Computed values

low-density amorphous structure of InGaZnO4 at 5.53 grams per cubic centimetre, O atom (bonded to 2 Ga and 1 Zn; 3.33 Å from the defect) at interstitial H (charge -1; as a hydroxyl; nearest metals Zn at 2.6 Å, In at 2.8 Å, Ga at 2.9 Å, Ga at 2.9 Å and In at 3.1 Å); DFT-r2SCAN (remark: not checked against measurements; a learned potential made the glass; it may ionize in a larger cell; metals trap two of the electrons, and in HSE06 such forms are almost never as stable as charge +1; without the cell's charged background, about 0.2 eV higher per unit of positive charge; with the core hole its sign may differ); O 1s binding energy shift in the initial-state approximation, relative to the O mean in the pristine film -0.78 eV; defect-induced initial-state shift in the O 1s binding energy of the same atom -0.01 eV